Computed values

Within DFT (LDA), the (100) surface of LaRh2SbAs (space group P4/nmm) (8.8 Å film) is found to have an electron work function of 4.2 eV.

Within DFT-HSE06, a nitrogen atom occupying an oxygen lattice site (site 3 of 5) in α-MoNiO$_{4}$ (x_N = 6.25%) is found to have a theoretical energy of the lowest unoccupied state relative to the highest occupied state of 1.611 eV, a net magnetic moment of the simulation cell (spin only) of 7 μB and a largest on-site spin moment of 1.711 μB.

Within MACE-MPA-0 (machine-learned potential), hexagonal WSc$_{6}$Sb$_{2}$ (space group #189) is found to have a cell volume per atom of 23 Å³/atom.

Within DFT-PBEsol, a neutral native yttrium interstitial in monoclinic Y$_{2}$Mg$_{3}$Si$_{3}$N$_{8}$ (space group #6) (32-atom supercell) is found to have a theoretical maximum gap around the Fermi energy of 0.895 eV and a theoretical energy of the lowest unoccupied state relative to the highest occupied state of 0.050 eV.

cubic AlCaF$_{6}$(0 0 1) surface (space group #225) (slab thickness = 8.1 Å) was studied in WC (remark: doubtful: it includes the strain energy of another functional's geometry), where its surface energy per unit area equals 0.3 J m-2.

cubic Fe$_{15}$Si (space group #221) was studied in DFT-r2SCAN, where its unit cell dimension a equals 5.708 angstrom.

Within DFT-r2SCAN, a neutral nickel antisite on the vanadium site in rhombohedral Ni$_{3}$VZr$_{2}$ (space group #166) (24-atom supercell) is found to have a density of states within about 0.4 eV of the Fermi energy of 1.087 states/eV per atom.

Within DFT-HSE06, orthorhombic IrB(1 0 0) surface (space group #63) (slab thickness = 10.1 Å) is found to have a density of states within about 0.2 eV of the Fermi energy of 0.190 states/eV per atom.

rhombohedral Cu$_{2}$NiPd(11-20) surface (space group #166) (slab thickness = 3.9 Å) was studied in PBEsol+SOC, where its surface energy per unit area equals 2.0 J m-2.

Within DFT-r2SCAN, a neutral aluminum antisite on the silicon site (4-fold site) in tetragonal AlNi$_{4}$Y$_{2}$Si$_{3}$ (space group #115) (30-atom supercell) is found to have a density of states within about 0.4 eV of the Fermi energy of 0.604 states/eV per atom.

Within DFT-PBEsol, monoclinic PbLa$_{5}$SiO$_{12}$ (space group #5) is found to have an incompressibility of 132 GPa.

tetragonal Bi$_{2}$VTi$_{4}$ (space group #140) was studied in DFT-PBEsol, where its elastic constant C$_{33}$ equals 143.2 GPa, its elastic constant C$_{44}$ equals 40.22 GPa, its ν (Hill average) equals 0.248, its longitudinal wave velocity of the polycrystalline aggregate equals 4.153 km/s, its polycrystalline transverse sound velocity equals 2.405 km/s and its Debye temperature from elastic wave velocities equals 294.3 K.

Within PBEsol+SOC, monoclinic PtSn$_{3}$S$_{5}$Se$_{3}$ (space group #6) is found to have a theoretical maximum gap around the Fermi energy of 0.642 eV and a theoretical energy of the lowest unoccupied state relative to the highest occupied state of 0.642 eV.

An yttrium atom occupying a niobium lattice site in A15 Nb$_{3}$Ge (space group #223) (1-in-24 replacement) was studied in DFT (LDA) (remark: doubtful: the average over energy may be far from the value at the Fermi level itself, and can even change the other way), where its density of states within about 0.4 eV of the Fermi energy equals 1.069 states/eV per atom.

Within DFT (LDA), rhombohedral Cu$_{2}$AgNi(11-20) surface (space group #166) (slab thickness = 3.9 Å) (remark: doubtful: it includes the strain energy of another functional's geometry) is found to have a surface energy per unit area of 2.2 J m-2.

A neutral tin antisite on the sulfur site (site 1 of 2) in monoclinic SnCdCu$_{2}$S$_{3}$Se (space group #8) (32 atoms per supercell, pure elements as reference) was studied in r²SCAN+rVV10 (remark: doubtful: it includes the strain energy of another functional's geometry), where its defect formation energy equals 2.7 eV.